the gas-phase protolysis Ni(tmeda)ClF + HF → Ni(tmeda)F2 + HCl (tmeda: tetramethylethylenediamine) was studied in ωB97X-D3(BJ), where its distance between the newly bonded Ni and F atoms in the first product equals 1.85 angstrom, its Mayer bond index for the Ni-F bond formed in the first product equals 0.68, its Hirshfeld charge of Ni in the first product equals 0.36 e, its r_H–Cl (new bond in product 2) equals 1.28 angstrom and its MBO(H–Cl) for the new bond in the second product equals 0.99.